Computed values

According to r²SCAN-L, calcium indium oxide (Ca$_3$In$_2$O$_6$) (I4/mmm, no. 139) has an absorption edge at α = 10 μm⁻¹ of 4.009 eV, an optical reflectance for 589 nm light of 14.46 %, a refractive index at 589 nm of 2.227, an imaginary refractive index (589 nm) of 0.017, a refractive index at 193 nm of 2.272 and an imaginary refractive index (193 nm) of 1.240.